Computed values

| Crystal | Symmetry | Method | Remark | Alloy formation enthalpy from the Cm parent compounds W2SnS5Te and W2SnSe5Te [meV/atom] |
|---|---|---|---|---|
| W2SnSeS4Te | Cm, no. 8 | DFT-LDA | doubtful: it includes the strain energy of another functional's geometry | 14.76 |